We ran r2SCAN on Pb3AlF9·H2O (space group P-1) and found that its per-atom electron population of the occupied O(2p) states is 5.0, its normalized first moment of the occupied O 2p projected density of states about the VBM is -3.56 eV, its per-atom electron population of the occupied H(1s) states is 0.3, its normalized first moment of the occupied H 1s projected density of states about the VBM is -6.58 eV, its per-atom electron population of the occupied F(2p) states is 5.6 and its normalized first moment of the occupied F 2p projected density of states about the VBM is -2.73 eV.
When Na3Au(S2O3)2·2H2O (space group P2_1/c) is calculated with r2SCAN, the per-atom electron population of the occupied Au(5d) states is 9.6, the normalized first moment of the occupied Au 5d projected density of states about the VBM is -2.29 eV, the per-atom electron population of the occupied H(1s) states is 0.4, the normalized first moment of the occupied H 1s projected density of states about the VBM is -7.52 eV, the per-atom electron population of the occupied S(3p) states is 2.9 and the normalized first moment of the occupied S 3p projected density of states about the VBM is -3.25 eV.
We ran r2SCAN on CsO6PtU (space group Imma) and found that its per-atom electron population of the occupied U(5f) states is 2.5, its band center ε_5f − EF of occupied U states is -2.18 eV, its per-atom electron population of the occupied O(2p) states is 4.6 and its band center ε_2p − EF of occupied O states is -2.71 eV.
We ran r2SCAN on Ni7Pt4Ta (space group P-1) and found that its per-atom electron population of the occupied Ta(5d) states is 4.0, its band center ε_5d − EF of occupied Ta states is -3.77 eV, its per-atom electron population of the occupied Ni(3d) states is 8.8, its band center ε_3d − EF of occupied Ni states is -2.03 eV, its per-atom electron population of the occupied Pt(5d) states is 9.0 and its band center ε_5d − EF of occupied Pt states is -3.92 eV.
We ran r2SCAN on F18Sr2Zn7 (space group P-1) and found that its per-atom electron population of the occupied Zn(3d) states is 10, its normalized first moment of the occupied Zn 3d projected density of states about the VBM is -2.86 eV, its per-atom electron population of the occupied F(2p) states is 5.8 and its normalized first moment of the occupied F 2p projected density of states about the VBM is -2.64 eV.
We ran r2SCAN on Al3Cu2Hf2NiSc (space group Amm2) and found that its per-atom electron population of the occupied Sc(3d) states is 1.8, its band center ε_3d − EF of occupied Sc states is -1.80 eV, its per-atom electron population of the occupied Hf(5d) states is 3.1, its band center ε_5d − EF of occupied Hf states is -2.09 eV, its per-atom electron population of the occupied Ni(3d) states is 8.9 and its band center ε_3d − EF of occupied Ni states is -2.34 eV.
When BiMnO3 (space group Pnma) is calculated with r2SCAN+U, the per-atom electron population of the occupied Bi(6s) states is 1.8, the normalized first moment of the occupied Bi 6s projected density of states about the VBM is -9.13 eV, the per-atom electron population of the occupied Bi(6p) states is 1.3, the normalized first moment of the occupied Bi 6p projected density of states about the VBM is -4.73 eV, the per-atom electron population of the occupied Mn(3d) states is 4.9 and the normalized first moment of the occupied Mn 3d projected density of states about the VBM is -4.08 eV.
When C6FN2OS4 (space group Cmc2_1) is calculated with r2SCAN+rVV10, the per-atom electron population of the occupied C(2p) states is 2.2, the band center ε_2p − EF of occupied C states is -7.07 eV, the per-atom electron population of the occupied O(2p) states is 4.6, the band center ε_2p − EF of occupied O states is -4.66 eV, the per-atom electron population of the occupied N(2p) states is 3.3 and the band center ε_2p − EF of occupied N states is -5.43 eV.
When ZrTiW (space group Imma) is calculated with r2SCAN, the per-atom electron population of the occupied Zr(4d) states is 3.1, the band center ε_4d − EF of occupied Zr states is -1.15 eV, the per-atom electron population of the occupied Ti(3d) states is 2.8, the band center ε_3d − EF of occupied Ti states is -1.16 eV, the per-atom electron population of the occupied W(5d) states is 5.2 and the band center ε_5d − EF of occupied W states is -1.69 eV.
When Nb14TaW (space group Cmmm) is calculated with r2SCAN, the per-atom electron population of the occupied Ta(5d) states is 3.9, the band center ε_5d − EF of occupied Ta states is -1.72 eV, the per-atom electron population of the occupied Nb(4d) states is 4.2, the band center ε_4d − EF of occupied Nb states is -1.68 eV, the per-atom electron population of the occupied W(5d) states is 4.9 and the band center ε_5d − EF of occupied W states is -1.88 eV.
When RhTe4Ti2 (space group C2/m) is calculated with r2SCAN, the per-atom electron population of the occupied Rh(4d) states is 8.4, the band center ε_4d − EF of occupied Rh states is -2.70 eV, the per-atom electron population of the occupied Ti(3d) states is 2.9, the band center ε_3d − EF of occupied Ti states is -1.98 eV, the per-atom electron population of the occupied Te(5s) states is 1.8 and the band center ε_5s − EF of occupied Te states is -11.87 eV.
We ran r2SCAN on BaSrAuGeSi2 (space group Fmmm) and found that its per-atom electron population of the occupied Ge(4p) states is 3.5, its band center ε_4p − EF of occupied Ge states is -2.82 eV, its per-atom electron population of the occupied Si(3p) states is 3.4 and its band center ε_3p − EF of occupied Si states is -2.85 eV.
We ran r2SCAN on YbTaF7 (space group P21/m) and found that its per-atom electron population of the occupied F(2p) states is 5.5 and its normalized first moment of the occupied F 2p projected density of states about the VBM is -7.92 eV.
When Fe2O24P6Ti3W (space group P1) is calculated with r2SCAN+U, the per-atom electron population of the occupied P(3p) states is 1.0, the normalized first moment of the occupied P 3p projected density of states about the VBM is -7.66 eV, the per-atom electron population of the occupied O(2p) states is 5.0 and the normalized first moment of the occupied O 2p projected density of states about the VBM is -5.43 eV.
When CsLaTe3Zn (space group Cmcm) is calculated with r2SCAN+rVV10, the per-atom electron population of the occupied Cs(5p) states is 6.0, the normalized first moment of the occupied Cs 5p projected density of states about the VBM is -8.20 eV, the per-atom electron population of the occupied La(5d) states is 1.9, the per-atom electron population of the occupied La(4f) states is 0.2, the normalized first moment of the occupied La 4f projected density of states about the VBM is -0.82 eV and the per-atom electron population of the occupied Zn(3d) states is 10.
We ran r2SCAN on AgAl4Zn7 (space group P-3m1) and found that its per-atom electron population of the occupied Ag(4d) states is 9.9, its band center ε_4d − EF of occupied Ag states is -5.35 eV, its per-atom electron population of the occupied Zn(3d) states is 10, its band center ε_3d − EF of occupied Zn states is -7.90 eV, its per-atom electron population of the occupied Al(3p) states is 2.7 and its band center ε_3p − EF of occupied Al states is -4.51 eV.
We ran r2SCAN+rVV10 on Ac2Rb3Te6Y (space group C2/m) and found that its per-atom electron population of the occupied Te(5s) states is 1.7, its normalized first moment of the occupied Te 5s projected density of states about the VBM is -9.56 eV, its per-atom electron population of the occupied Te(5p) states is 4.8 and its normalized first moment of the occupied Te 5p projected density of states about the VBM is -1.21 eV.
We ran r2SCAN on AcO6TlU (space group P-31c) and found that its per-atom electron population of the occupied Tl(6s) states is 0.7, its normalized first moment of the occupied Tl 6s projected density of states about the VBM is -5.48 eV, its per-atom electron population of the occupied Tl(6p) states is 0.7, its normalized first moment of the occupied Tl 6p projected density of states about the VBM is -2.79 eV, its per-atom electron population of the occupied Ac(6d) states is 0.9 and its normalized first moment of the occupied Ac 6d projected density of states about the VBM is -2.24 eV.
We ran r2SCAN+rVV10 on C7H8BBrO3 (space group P-1) and found that its per-atom electron population of the occupied C(2p) states is 2.8, its normalized first moment of the occupied C 2p projected density of states about the VBM is -4.91 eV, its per-atom electron population of the occupied H(1s) states is 0.6, its normalized first moment of the occupied H 1s projected density of states about the VBM is -5.95 eV, its per-atom electron population of the occupied B(2p) states is 1.3 and its normalized first moment of the occupied B 2p projected density of states about the VBM is -5.37 eV.
When C16H15FN4O (space group P-1) is calculated with r2SCAN+rVV10, the per-atom electron population of the occupied C(2p) states is 2.6, the normalized first moment of the occupied C 2p projected density of states about the VBM is -5.49 eV, the per-atom electron population of the occupied H(1s) states is 0.6, the normalized first moment of the occupied H 1s projected density of states about the VBM is -6.28 eV, the per-atom electron population of the occupied O(2p) states is 4.6 and the normalized first moment of the occupied O 2p projected density of states about the VBM is -3.53 eV.
When Rb4La3AcSe8 (space group R-3m) is calculated with r2SCAN+rVV10, the per-atom electron population of the occupied Rb(4p) states is 6.0, the normalized first moment of the occupied Rb 4p projected density of states about the VBM is -10.02 eV, the per-atom electron population of the occupied La(5d) states is 1.7, the per-atom electron population of the occupied La(4f) states is 0.2, the normalized first moment of the occupied La 4f projected density of states about the VBM is -0.53 eV and the per-atom electron population of the occupied Ac(6d) states is 1.8.
When Ir9PtW2 (space group P4/mmm) is calculated with r2SCAN, the per-atom electron population of the occupied W(5d) states is 4.8, the band center ε_5d − EF of occupied W states is -4.06 eV, the per-atom electron population of the occupied Ir(5d) states is 7.8, the band center ε_5d − EF of occupied Ir states is -3.82 eV, the per-atom electron population of the occupied Pt(5d) states is 8.9 and the band center ε_5d − EF of occupied Pt states is -3.79 eV.
We ran r2SCAN+U on Tl3PbNi2F9 (space group P-3m1) and found that its per-atom electron population of the occupied Pb(6p) states is 0.7, its normalized first moment of the occupied Pb 6p projected density of states about the VBM is -3.90 eV, its per-atom electron population of the occupied Ni(3d) states is 8.1, its normalized first moment of the occupied Ni 3d projected density of states about the VBM is -2.00 eV, its per-atom electron population of the occupied F(2p) states is 5.7 and its normalized first moment of the occupied F 2p projected density of states about the VBM is -2.92 eV.
When Ga6Mn6Sc (space group Imm2) is calculated with r2SCAN, the per-atom electron population of the occupied Ga(4p) states is 2.4 and the band center ε_4p − EF of occupied Ga states is -3.28 eV.